First-principles data

| Formula | Space group | Case | Theory | (110) out-of-plane strain [%] |
|---|---|---|---|---|
| Si2GeSn | P-4m2, No. 115 | (110)-plane biaxial strain: +1% | DFT-r2SCAN | -0.766 |